DFT results

An O atom (bonded to O, and to 2 Cu of the surface; one of 2 alike) of intact adsorbed O2 on bare Cu(111) surface (surface coverage 1.14 nm⁻²) was studied in r²SCAN+rVV10, where its interatomic distance between bonded O atoms equals 1.50 angstrom, its shortest adsorbate–surface O–Cu distance equals 1.91 angstrom, its distance from O to the farthest surface Cu atom bonded to it equals 2.08 angstrom and its z coordinate relative to the highest non-hydrogen atom of the slab without adsorbate equals 1.5 angstrom.
An O atom (in O2; bonded to O, and to C of the surface) of reacted O2 (turned into CH3O2 (with CH3 from the slab, on Si)) on α-cristobalite SiO2(101) with 4.9 Si-CH3 per nm² (coverage 0.61 per nm²) was studied in r²SCAN+rVV10 (remark: other products may be lower), where its interatomic distance between bonded O atoms equals 1.47 angstrom, its adsorbate–surface O–C bond length equals 1.41 angstrom and its z coordinate relative to the highest non-hydrogen atom of the slab without adsorbate equals 0.1 angstrom.
A surface O atom (bonded to O and 2 Hf; 2.2 Å below the adsorbate-free surface's top heavy atom) beside reacted F2 (split into 2 × F (on Hf)) on amorphous HfO2 with 6.7 OH per nm² (coverage 0.84 per nm²) was studied in r²SCAN+rVV10 (remark: one small patch, and a learned potential made the glass; other products may be lower), where its interatomic distance between bonded O atoms equals 1.46 angstrom, its smallest bonded O–Hf distance equals 2.15 angstrom and its maximum bond distance r_max(O–Hf) equals 2.38 angstrom.
Within PBEsol at r²SCAN's lattice, the (Oᵢ–Hf_{In}) defect complex in monoclinic InGaZnO₄ [P2/m] (Ga/Zn row ordering, q = +1, point group C1, approximately Cs) is found to have an O–O bond length at the defect of 1.446 angstrom.
Within r²SCAN+rVV10, an O atom (bonded to O, and to Al of the surface; one of 2 alike) of intact adsorbed O3 on bare Al(111) surface (surface coverage 0.91 nm⁻²) (remark: at best metastable, as a reacted form is lower) is found to have an interatomic distance between bonded O atoms of 1.47 angstrom, an adsorbate–surface O–Al bond length of 1.83 angstrom and a z coordinate relative to the highest non-hydrogen atom of the slab without adsorbate of 1.8 angstrom.
Within r²SCAN+rVV10, an O atom (bonded to O, and to Ti of the surface; accepting an H bond from O; one of 2 alike) of intact adsorbed O3 on fully oxygen-covered TiN(111), with the O adatoms extending the N sublattice and a third of them carrying H (surface coverage 1.08 nm⁻²) (remark: an idealized termination; at best metastable, as a reacted form is lower; a bond of the surface opens) is found to have an interatomic distance between bonded O atoms of 1.47 angstrom, an adsorbate–surface O–Ti bond length of 1.91 angstrom, an acceptor···H separation in the H bond accepted from O–H of 2.25 angstrom and a z coordinate relative to the highest non-hydrogen atom of the slab without adsorbate of 2.3 angstrom.
An O atom (bonded to O, and to 2 Ru of the surface) of intact adsorbed O2 on Ru(0001) slab with an ordered (2×2) overlayer of O adatoms in threefold hcp positions (¼ monolayer) (surface coverage 0.99 nm⁻²) was studied in r²SCAN+rVV10 (remark: at best metastable, as a reacted form is lower), where its interatomic distance between bonded O atoms equals 1.44 angstrom, its shortest adsorbate–surface O–Ru distance equals 2.09 angstrom, its distance from O to the farthest surface Ru atom bonded to it equals 2.10 angstrom and its z coordinate relative to the highest non-hydrogen atom of the slab without adsorbate equals 0.5 angstrom.
The (Oᵢ–Zr_{Ga}) defect complex in β-Ga₂O₃ (charge state +1, 6-fold coordinated Ga site and 3-fold coordinated O site, C1 symmetry) was studied in PBEsol at r²SCAN's lattice (remark: the structure may be metastable in r2SCAN), where its bond length r(O–O) in the defect center (80-site supercell, one k point) equals 1.531 angstrom.
Within RPBE at r²SCAN's lattice, the Oᵢ defect in monoclinic HfZrO₄ [Pc] (polar orthorhombic phase, alternating Hf and Zr (001) planes, 0 charge state, 3-fold coordinated O site, C1 symmetry) (remark: the structure may be metastable in r2SCAN) is found to have an O–O bond length at the defect of 1.462 angstrom.
An O atom (bonded to O, and to N of the surface) of intact adsorbed O3 on amorphous Si3N4 with 4.3 NH2 and 4.3 NH per nm² (coverage 0.86 per nm²) was studied in r²SCAN+rVV10 (remark: one small patch, and a learned potential made the glass; the surface is metastable, as it has a lower form; at best metastable, as a reacted form is lower), where its interatomic distance between bonded O atoms equals 1.53 angstrom, its adsorbate–surface O–N bond length equals 1.43 angstrom and its z coordinate relative to the highest non-hydrogen atom of the slab without adsorbate equals -0.2 angstrom.
Within r²SCAN+rVV10, an O atom (bonded to O, and to Ir of the surface; one of 2 alike) of intact adsorbed O3 on bare Ir(111) surface (surface coverage 0.98 nm⁻²) (remark: at best metastable, as a reacted form is lower) is found to have an interatomic distance between bonded O atoms of 1.45 angstrom, an adsorbate–surface O–Ir bond length of 1.98 angstrom and a z coordinate relative to the highest non-hydrogen atom of the slab without adsorbate of 2.0 angstrom.
Within DFT (r2SCAN), the (Oᵢ–Ga_{Al}) defect complex in alpha-Al₂O₃ (charge state 0, C1 symmetry) is found to have an O–O bond length at the defect of 1.456 angstrom and a net spin magnetic moment of 0 μB.
Within PBEsol at r²SCAN's lattice, the (Oᵢ–Si_{Zr}) defect complex in monoclinic ZrO₂ [P2₁/c] (C1-symmetric defect at the 3-fold O site, q = 0) (remark: the structure may be metastable in r2SCAN) is found to have an O–O bond length at the defect of 1.446 angstrom and a shortest Si–O bond length at the defect of 1.676 angstrom.
Within r²SCAN+rVV10, an O atom (in O2; bonded to O, and to 2 Rh of the surface) of reacted O3 (split into O (on Rh) and O2 (on Rh)) on bare Rh(111) surface (surface coverage 1.01 nm⁻²) (remark: other products may be lower) is found to have an interatomic distance between bonded O atoms of 1.41 angstrom, a shortest adsorbate–surface O–Rh distance of 2.07 angstrom, a distance from O to the farthest surface Rh atom bonded to it of 2.08 angstrom and a z coordinate relative to the highest non-hydrogen atom of the slab without adsorbate of 1.7 angstrom.